{"compound": "CuF4Rb", "space_group": "Pmmn", "method": "r2SCAN", "net moment [μB per atom]": 0.00}